Calculated properties

rev-vdW-DF2 gives Pt(CH3)2(CO)2 adsorbed on Si-terminated PtSi(011) (axes b < a < c) precovered with 17.7 Pt per nm² (1.58 nm² cell) (remark: an adsorbed state may be short-lived; it may split as it lands) a nearest-neighbour distance from adsorbate Pt to surface Pt of 2.79 Å, a minimum adsorbate–surface C–Pt distance of 1.97 Å, a r_max(Pt–C), adsorbate-internal bonds of 2.13 Å and an internal C-O bond length of the adsorbate of 1.18 Å.